First-principles data

crystal; case; method; remark; isotropic HFCC (75As) of the atom with the largest spin population, charge state 0 [MHz]
As atom with a dangling bond and two back bonds to Ga near the boundary between Al2O3 and As-terminated (001) GaAs; 0.7 Å inside the GaAs from interface 1, where its top As-terminated (001) surface meets Al2O3; HSE06; "one site in one model; this method missed its lab check"; 178.9